Task: estimate the HSE06 result for PbGe<sub>2</sub>Te<sub>3</sub> (Cm).
Answer: electron effective mass m* 0.19 mₑ

Task: estimate the r²SCAN result for HgTa<sub>2</sub>O<sub>6</sub> (Imm2).
Answer: electron effective mass m* 0.58 mₑ

Task: estimate the r²SCAN result for LiYS<sub>2</sub> (P-3m1).
Answer: electron effective mass m* 0.61 mₑ

Task: estimate the vdW-DF result for Al2CO (R-3m).
Answer: electron effective mass m* 0.28 mₑ

Task: estimate the AK13 result for ScInN<sub>2</sub> (P-3m1).
Answer: electron effective mass m* 0.52 mₑ

Task: estimate the r²SCAN+D3(BJ)-ATM result for RbMg<sub>4</sub>SbBi<sub>2</sub> (P4/mmm).
Answer: electron effective mass m* 0.37 mₑ

Task: estimate the PBEsol+D3 result for NaH2I (P21/m).
Answer: electron effective mass m* 0.54 mₑ

Q: What does vdW-DF2 give for Sr<sub>2</sub>Ga<sub>2</sub>Si<sub>2</sub>PN<sub>5</sub> (P1)?
A: The electron effective mass m* is 0.42 mₑ.

Task: estimate the LDA result for KLiTe (P6<sub>3</sub>/mmc).
Answer: electron effective mass m* 0.24 mₑ

Q: What does PBEsol give for ScSeF (Cmcm)?
A: The electron effective mass m* is 3.18 mₑ.

Task: estimate the vdW-DF-cx result for Pb<sub>2</sub>Zn<sub>3</sub>Se<sub>3</sub>Te<sub>2</sub> (R3m).
Answer: electron effective mass m* 0.55 mₑ

Task: estimate the BEEF-vdW result for GaAl<sub>4</sub>P<sub>5</sub> (I-4) (remark: doubtful).
Answer: electron effective mass m* 0.36 mₑ